DFT results

| Formula | Symmetry | System | Method | Remark | Result |
|---|---|---|---|---|---|
| Cu | Fm-3m | pair of substitutional Mg and F atoms on the Cu sublattice, 108-site supercell, 4.04 Å apart, on lattice sites 3.57 Å apart, sharing no host neighbours | r2SCAN | this method missed its lab check on indium's pairs in Cu and Ag | binding energy of the complex (positive if association is favoured) -0.055 eV |
| one Ag atom on suspended single-layer 1H-WSe2 with a pair of neighbouring V_Se in the upper face | - | - | r²SCAN+rVV10 | this method missed its lab check | E_sheet + E_free atom − E_sheet+atom at the most stable site 2.52 eV; energy at the penetration transition state, referenced to the free atom 1.85 eV; energy relative to bulk Ag at its deepest site 0.65 eV; relative energy of the pass-through transition state (zero: Ag atom in its bulk) 5.01 eV; energy of the lowest-energy site referenced to the adatom on the pristine sheet -1.81 eV; transition-state energy of through-layer migration, adatom on the pristine layer as reference 2.56 eV |
| lone Bi atom on free-standing graphene with a triangular tetravacancy (central C and its three neighbours missing) singly H-terminated at its 6 rim sites | - | - | rev-vdW-DF2 on r²SCAN+rVV10 geometries | the same calculation in r2SCAN+rVV10 missed its lab check; may not be converged | E_sheet + E_free atom − E_sheet+atom at the most stable site 0.76 eV; energy at the penetration transition state, referenced to the free atom 0.60 eV; energy of the lowest-energy site referenced to the adatom on the pristine sheet -0.58 eV; transition-state energy of through-layer migration, adatom on the pristine layer as reference 0.79 eV |
| lone nickel atom on a free-standing one-layer 1T-ZrS2 membrane with one missing S atom in the top face | - | - | HSE06+rVV10 on r²SCAN+rVV10 geometries | the same calculation in r2SCAN+rVV10 missed its lab check | E_sheet + E_free atom − E_sheet+atom at the most stable site 3.85 eV; energy at the penetration transition state, referenced to the free atom -1.89 eV; energy of the lowest-energy site referenced to the adatom on the pristine sheet -0.28 eV; transition-state energy of through-layer migration, adatom on the pristine layer as reference 1.68 eV |
| one Ag atom on free-standing pristine monolayer 1H-MoS2, at 6% biaxial tension | - | - | rev-vdW-DF2 on r²SCAN+rVV10 geometries | the same calculation in r2SCAN+rVV10 missed its lab check | E_sheet + E_free atom − E_sheet+atom at the most stable site 0.99 eV; energy at the penetration transition state, referenced to the free atom 1.47 eV |
| one Ir atom on free-standing monolayer h-BN with a single B vacancy whose 3 rim atoms are replaced by O | - | - | HSE06+rVV10 on r²SCAN+rVV10 geometries | the same calculation in r2SCAN+rVV10 missed its lab check | E_sheet + E_free atom − E_sheet+atom at the most stable site 1.21 eV; energy at the penetration transition state, referenced to the free atom 0.56 eV; energy of the lowest-energy site referenced to the adatom on the pristine sheet -0.31 eV; transition-state energy of through-layer migration, adatom on the pristine layer as reference 1.46 eV |
| single Zr atom on freestanding pristine monolayer 1T-PtSe2 | - | - | RPBE on r²SCAN+rVV10 geometries | the same calculation in r2SCAN+rVV10 missed its lab check | E_sheet + E_free atom − E_sheet+atom at the most stable site 6.74 eV; energy at the penetration transition state, referenced to the free atom -3.30 eV |
| one Mo atom on free-standing monolayer 1H-MoS2 with a 21.8° tilt boundary of pentagons and heptagons, with S-S bonds | - | - | r²SCAN+rVV10 | this method missed its lab check | E_sheet + E_free atom − E_sheet+atom at the most stable site 7.17 eV; energy relative to bulk Mo at its deepest site -1.17 eV; energy of the lowest-energy site referenced to the adatom on the pristine sheet -5.99 eV |